Computed values

| formula | case | method | remark | result |
|---|---|---|---|---|
| α-cristobalite SiO2(101) with a single-silanol density of 4.9 nm⁻² | band of the Ru-C stretch of CH bonded to two C and Ru (mixed with the skeletal bend at C bonded to three C and Ru; skeletal bend at Ru bonded to five C and two O; one mode per cell) at the reacting site after the step O-H* + Ru(EtCp)(dmpd) → O-Ru(dmpd)* + EtCpH (dmpd = 2,4-dimethylpentadienyl), in-plane cell area of 1.6 nm² | GGA-PBEsol | not checked against measurements; the product may have lower forms | out-of-plane IR intensity per cell 0.0 km/mol |
| bare ruthenium (0001) substrate | band of the in-plane vibration of H bonded to three Ru (mixed with the up-and-down vibration of H bonded to three Ru; the higher in wavenumber of 2 such; one mode per cell) at the reacting site after the step BH3 → BH2* + H*, in-plane cell area of 1.0 nm² | rev-vdW-DF2 | not checked against measurements; the product may have lower forms | out-of-plane IR intensity per cell 0.2 km/mol |
| hydroxylated MgO(111), with 13.1 bridging OH per nm² | band of the rock of CH3 bonded to N (mixed with the antisymmetric N-C stretch of CH3 bonded to N; the 3rd highest in wavenumber of 3 such; 6 modes per cell) at the reacting site after the step O-H* + Hf(NMe2)4 → O-Hf(NMe2)3* + HNMe2, in-plane cell area of 0.9 nm² | GGA-PBEsol | not checked against measurements; the product may have lower forms | out-of-plane IR intensity per cell 0.2 km/mol |
| β-Si3N4(10-10) with NH2 and NH coverages of 4.5 and 4.5 nm⁻² | band of the N-H stretch of NH bonded to two Si (2 modes per cell) at the reacting site after the step N-H* + Hf(NMe2)4 → N-Hf(NMe2)3* + HNMe2, in-plane cell area of 1.3 nm² | r²SCAN+rVV10 | not checked against measurements; the product may have lower forms | out-of-plane IR intensity per cell 39 km/mol |
| a-InGaZnO4 with 6.9 surface OH sites per nm² | band of the O-H stretch of OH bonded to Ga (one mode per cell) at the reacting site before the step O-AlCl2* + H2O → O-AlCl(OH)* + HCl (earlier: AlCl3 monomer binds at O-H and loses Cl as HCl), in-plane cell area of 1.2 nm² | rev-vdW-DF2 | not checked against measurements; one small patch, and a learned potential made the glass | out-of-plane IR intensity per cell 8.5 km/mol |
| dimerized Ge(100) slab (2×1 reconstruction, one terminal H per dimer atom) | band of the C-H stretch of CH3 bonded to N (the lower in wavenumber of 2 such; one mode per cell) at the reacting site after the step Ge-H* + Hf(NEtMe)4 → Ge-NEtMe* + HfH(NEtMe)3, in-plane cell area of 1.3 nm² | GGA-PBEsol | not checked against measurements; the product may have lower forms; rough, from few k-points | total in-plane IR intensity per cell (both components added) 87 km/mol |
| otherwise hydrogen-saturated 2×1 silicon (001) surface | band of the bend of H bonded to two Si (mixed with the bend of SiH bonded to two Si; the higher in wavenumber of 2 such; one mode per cell) at the reacting site after the step Cl* + H* → HCl(g) (with both atoms from the first of two neighbouring top atoms that aren't dimerised (SiH-Cl and SiH-H); each site atom also has an outer H), in-plane cell area of 2.4 nm² | r²SCAN+rVV10 | not checked against measurements; the product may have lower forms | out-of-plane IR intensity per cell 0.7 km/mol |
| bare iridium (111) substrate | band of the antisymmetric Si-C stretch of CH3 bonded to Si (mixed with the rock of CH3 bonded to Si; 2 modes per cell) at the reacting site before the step SiMe3* → SiMe2* + Me* (earlier: SiMe3(NMe2) dissociates at its bond to NMe2), in-plane cell area of 1.0 nm² | GGA-PBEsol | not checked against measurements | out-of-plane IR intensity per cell 0.5 km/mol |
| hydroxyl-terminated monoclinic HfO2(-111) with 2.3 terminal and 2.3 bridged OH per nm² | band of the bend of OH bonded to Hf (one mode per cell) at the reacting site before the step O-H* + InMe3 → O-InMe2* + CH4, in-plane cell area of 1.3 nm² | rev-vdW-DF2 | not checked against measurements | out-of-plane IR intensity per cell 23 km/mol |
| (0001)-oriented SiC (4H polytype) with one OH bonded to each uppermost silicon atom | band of the bend of OH bonded to Si (the higher in wavenumber of 2 such; one mode per cell) at the reacting site after the step O-H* + SiMe3(NMe2) → O-SiMe3* + HNMe2, in-plane cell area of 1.0 nm² | r²SCAN+rVV10 | not checked against measurements; an idealized termination; the product may have lower forms | out-of-plane IR intensity per cell 8.9 km/mol |
| bare tungsten (110) substrate | band of the antisymmetric Si-C stretch of CH3 bonded to Si and W (one mode per cell) at the reacting site after the step SiMe3(NMe2) → SiMe3* + NMe2*, in-plane cell area of 1.1 nm² | GGA-PBEsol | not checked against measurements; the product may have lower forms | out-of-plane IR intensity per cell 0.1 km/mol |
| hydroxylated monoclinic ZrO2(-111) (bridging OH density 4.5 nm⁻²) | band of the symmetric Hf-O stretch of O bonded to Hf and Zr (mixed with the Zr-O stretch of O bonded to Hf and Zr; antisymmetric Zr-O stretch of O bonded to Hf and three Zr; one mode per cell) at the reacting site after the step O-H* + O-HfCl3* → (O)2HfCl2* + HCl (earlier: HfCl4 binds at O-H and loses Cl as HCl), in-plane cell area of 1.3 nm² | rev-vdW-DF2 | not checked against measurements; the product may have lower forms | out-of-plane IR intensity per cell 2.2 km/mol |
| clean InP(110) slab | band of the torsion of CH3 bonded to N (mixed with the skeletal bend at N bonded to two C and In; skeletal bend at In bonded to N and three P; one mode per cell) at the reacting site after the step SiMe3(NMe2) → SiMe3* + NMe2*, in-plane cell area of 1.5 nm² | GGA-PBEsol | not checked against measurements; the product may have lower forms | out-of-plane IR intensity per cell 3.2 km/mol |
| Si0.5Ge0.5(001)-2×1 (clean) | band of the antisymmetric deformation of SiH3 bonded to Si (2 modes per cell) at the reacting site after the step Si2H6(g) → Si2H5* + H* (at the two atoms of one dimer (bare Si and bare Si)), in-plane cell area of 2.5 nm² | GGA-PBEsol | not checked against measurements; the product may have lower forms; rough, from few k-points | total in-plane IR intensity per cell (both components added) 44 km/mol |
| clean GaN(10-10) slab | band of the antisymmetric Ga-N stretch of N bonded to three Ga and Mo (the 3rd highest in wavenumber of 3 such; one mode per cell) at the reacting site after the step MoO2Cl2 → MoO2Cl* + Cl*, in-plane cell area of 1.0 nm² | GGA-PBEsol | not checked against measurements; the product may have lower forms; rough, from few k-points | total in-plane IR intensity per cell (both components added) 540 km/mol |
| AlN(10-10), with one OH on each top Al and one H on each top N | band of the symmetric Mo-O stretch of O bonded to Mo (one mode per cell) at the reacting site after the step O-H* + MoO2Cl2 → O-MoO2Cl* + HCl, 0.9 nm² cell | GGA-PBEsol | not checked against measurements; the product may have lower forms; rough, from few k-points | total in-plane IR intensity per cell (both components added) 150 km/mol |
| bare Rh(111) | band of the antisymmetric C-H stretch of CH3 bonded to two Rh (one mode per cell) at the reacting site after the step OMe* → O* + CH3* (earlier: OMe is adsorbed alone), 1.0 nm² cell | r²SCAN+rVV10 | not checked against measurements; the product may have lower forms | out-of-plane IR intensity per cell 0.0 km/mol |
| bare molybdenum (110) substrate | band of the up-and-down vibration of H bonded to three Mo (mixed with the in-plane vibration of H bonded to three Mo; one mode per cell) at the reacting site after the step OH* → O* + H* (earlier: OH is adsorbed alone), in-plane cell area of 1.1 nm² | r²SCAN+rVV10 | not checked against measurements; the product may have lower forms | out-of-plane IR intensity per cell 1.1 km/mol |
| bare silver (111) substrate | band of the rock of CH3 bonded to N (the 2nd highest in wavenumber of 3 such; 2 modes per cell) at the reacting site after the step SiMe3(NMe2) → SiMe3* + NMe2*, in-plane cell area of 1.2 nm² | GGA-PBEsol | not checked against measurements; the product may have lower forms | out-of-plane IR intensity per cell 0.1 km/mol |
| GaAs(110) fully covered with Ga–OH and As–H groups (one adsorbate per top-layer Ga or As) | band of the O-H stretch of OH bonded to Ga (2 modes per cell) at the reacting site after the step O-H* + MoO2Cl2 → O-MoO2Cl* + HCl, in-plane cell area of 1.4 nm² | rev-vdW-DF2 | not checked against measurements; the product may have lower forms | out-of-plane IR intensity per cell 35 km/mol |
| (0001)-oriented α-Al2O3 with a hydroxylated surface (15.3 bridging OH sites/nm²) | band of the C-C stretch of CH3 bonded to C (mixed with the rock of CH3 bonded to C; one mode per cell) at the reacting site after the step O-H* + Ru(EtCp)2 → O-Ru(EtCp)* + EtCpH, in-plane cell area of 1.4 nm² | rev-vdW-DF2 | not checked against measurements; the product may have lower forms | out-of-plane IR intensity per cell 0.0 km/mol |